Simulation summary

| Formula | Symmetry | Case | Method | Result |
|---|---|---|---|---|
| HfZrSi<sub>2</sub> | No. 26 | +2.4% shear strain between [001] and [010] | PET-OMAD-S (machine-learned potential) | strain energy E<sub>s</sub> 2.947 meV per atom; shear stress component 2.253 GPa |
| InNaO | P4/mmm | - | PBEsol | heat of formation -0.96 eV per atom |